compound & symmetry & system & method & remark & result \\
\hline
hexagonal ordered WS$_{0.5}$Se$_{1.5}$ & #187 & under uniaxial strain of -3% in the [11-20] direction & PET-MAD-S 1.6+D3(BJ) (machine-learned potential) & - & elastic strain energy 11.58 meV atom⁻¹; tension-positive uniaxial stress -6.250 GPa \\
TaNbCN & P63mc & -0.8% biaxial strain in the (0001) plane & PET-OMat-S (machine-learned potential) & - & elastic strain energy 2.275 meV atom⁻¹; mean in-plane stress (negative in compression) -4.015 GPa \\
monoclinic ordered Ge$_{0.5}$Si$_{0.5}$O$_{2}$ & #14 & +2.4% (010) biaxial strain & PET-MAD-S 1.6 (machine-learned potential) & - & elastic strain energy 15.51 meV atom⁻¹; mean in-plane stress (negative in compression) 11.94 GPa \\
trigonal WTaC$_{2}$ & #156 & under uniaxial strain of -2.4% in the [1-100] direction & DFT-r2SCAN & doubtful & elastic strain energy 2.737 meV atom⁻¹ \\
monoclinic NbTa$_{3}$As$_{3}$P & #5 & +1.6% (001) biaxial strain & DFT-PBE & - & elastic strain energy 10.52 meV atom⁻¹; mean in-plane stress (negative in compression) 6.025 GPa \\
Zn2SnGeO6 & R3 & +2.25% biaxial strain in the (0001) plane & rigid-ion Morse (force field) & - & elastic strain energy 13.06 meV atom⁻¹; mean in-plane stress (negative in compression) 8.602 GPa \\
hexagonal ordered Ge$_{0.75}$Si$_{0.25}$ & #187 & under uniaxial strain of -1% in the [0001] direction & PET-OMAD-S (machine-learned potential) & - & elastic strain energy 0.887 meV atom⁻¹; tension-positive uniaxial stress -1.349 GPa \\
Hf2WMo3N6 & P3m1 & -0.8% uniaxial strain along [0001] & PET-OMAD-S (machine-learned potential) & - & elastic strain energy 0.980 meV atom⁻¹; tension-positive uniaxial stress -3.900 GPa \\
monoclinic SeS$_{2}$ & #5 & +2% biaxial strain parallel to (010), zero out-of-plane strain & DFT (LDA) & - & elastic strain energy 4.312 meV atom⁻¹; mean in-plane stress (negative in compression) 2.077 GPa \\
cubic InIr & #221 & +1% (001) biaxial strain & PET-OMat-S (machine-learned potential) & - & elastic strain energy -0.185 meV atom⁻¹; mean in-plane stress (negative in compression) 0.346 GPa \\
cubic BaTiO3 & Pm-3m & +0.8% biaxial strain in the (110) plane & CHGNet 0.3.0 (machine-learned potential) & - & elastic strain energy 1.586 meV atom⁻¹; mean in-plane stress (negative in compression) 2.394 GPa \\
La4Y2O9 & C2/m & +1.6% biaxial strain in the (001) plane & PET-OMAD-S (machine-learned potential) & doubtful: it relaxed to a cell whose proportions differ from the given one's by over 8% & elastic strain energy 4.541 meV atom⁻¹; mean in-plane stress (negative in compression) 2.904 GPa \\
hexagonal Ga$_{2}$La & #191 & +1.5% biaxial strain parallel to (0001), zero out-of-plane strain & PET-OMat-S (machine-learned potential) & - & elastic strain energy 5.536 meV atom⁻¹; mean in-plane stress (negative in compression) 2.425 GPa \\
monoclinic Ni$_{3}$Pd & #12 & under uniaxial strain of +2.4% in the [001] direction & MACE-MPA-0 (machine-learned potential) & - & elastic strain energy 2.939 meV atom⁻¹; tension-positive uniaxial stress 3.353 GPa \\
alpha-V2O5 & Pmmn & -1.5% biaxial strain in the (100) plane & SevenNet-0 (machine-learned potential) & doubtful: it relaxed to a cell whose proportions differ from the given one's by over 8% & elastic strain energy 1.199 meV atom⁻¹; mean in-plane stress (negative in compression) -0.910 GPa \\
ScGa2PO7 & Cm & -1.5% uniaxial strain along [010] & PET-OMat-S (machine-learned potential) & - & elastic strain energy 0.988 meV atom⁻¹; tension-positive uniaxial stress -1.701 GPa \\
InGaAs2 & Aem2 & -1.5% uniaxial strain along [001], other dimensions held & revPBE & - & elastic strain energy 1.441 meV atom⁻¹; tension-positive uniaxial stress -1.125 GPa \\
monoclinic Ni$_{2}$Pt$_{2}$GeSi$_{3}$ & #6 & -2.4% (010) biaxial strain & PET-OMat-S (machine-learned potential) & - & elastic strain energy 6.971 meV atom⁻¹; mean in-plane stress (negative in compression) -3.299 GPa \\
monoclinic GaAlB$_{4}$N$_{6}$ & #6 & -1% (001) biaxial strain & DFT-r2SCAN & - & elastic strain energy 3.351 meV atom⁻¹; mean in-plane stress (negative in compression) -6.850 GPa \\
rhombohedral AlCuMo$_{3}$Nb$_{3}$ & #146 & [11-20]–[0001] shear strain: +3.6% & MACE-MPA-0 (machine-learned potential) & - & elastic strain energy 7.281 meV atom⁻¹; shearing stress (τ) 4.002 GPa \\
β-NiZn & Pm-3m & -2.4% uniaxial strain along [001] & DFT-PBE & doubtful & elastic strain energy -0.153 meV atom⁻¹; tension-positive uniaxial stress 0.360 GPa \\
SnMgSTe & R3m & -0.5% biaxial strain in the (0001) plane & rev-vdW-DF2 & - & elastic strain energy 0.355 meV atom⁻¹; mean in-plane stress (negative in compression) -0.427 GPa \\
Ni2CuSn & R3m & +2% biaxial strain in the (0001) plane & SevenNet-0 (machine-learned potential) & - & elastic strain energy 5.274 meV atom⁻¹; mean in-plane stress (negative in compression) 3.353 GPa \\
Ag2PbSnS4 & C2/m & -0.8% uniaxial strain along [100] & PET-MAD-S 1.6 (machine-learned potential) & - & elastic strain energy 0.219 meV atom⁻¹; tension-positive uniaxial stress -0.413 GPa \\
Cd6Hg2MgZnTe10 & Pm & +2% biaxial strain in the (001) plane & DFT-PBE & - & elastic strain energy 5.294 meV atom⁻¹; mean in-plane stress (negative in compression) 1.235 GPa \\
MgGeN2 & P3m1 & +3% uniaxial strain along [0001] & DFT-PBEsol & - & elastic strain energy 8.246 meV atom⁻¹; tension-positive uniaxial stress 7.388 GPa \\
tetragonal Al$_{2}$YLaO$_{6}$ & #123 & [110]–[001] shear strain: +1.5% & DFT-PBE & - & elastic strain energy 1.087 meV atom⁻¹; shearing stress (τ) 2.169 GPa \\
Ni2GeO4 & Fd-3m & +0.8% biaxial strain in the (001) plane & PET-OMat-S (machine-learned potential) & - & elastic strain energy 1.055 meV atom⁻¹; mean in-plane stress (negative in compression) 2.067 GPa \\
orthorhombic MoTi$_{3}$CN$_{3}$ & #38 & -2% (001) biaxial strain & MACE-MPA-0 (machine-learned potential) & - & elastic strain energy 16.46 meV atom⁻¹; mean in-plane stress (negative in compression) -14.47 GPa \\
delta-WN & #187 & +1% (0001) biaxial strain & PET-MAD-S 1.6 (machine-learned potential) & - & elastic strain energy 3.277 meV atom⁻¹; mean in-plane stress (negative in compression) 5.003 GPa \\
orthorhombic ordered ZnSe$_{0.2}$Te$_{0.8}$ & #44 & +0.75% (001) biaxial strain & PET-OMat-S+D3(BJ) (machine-learned potential) & - & elastic strain energy 0.546 meV atom⁻¹; mean in-plane stress (negative in compression) 0.422 GPa \\
rock-salt LiCl & Fm-3m & +1.5% biaxial strain in the (110) plane & PBE+D4 & - & elastic strain energy 1.801 meV atom⁻¹; mean in-plane stress (negative in compression) 1.127 GPa \\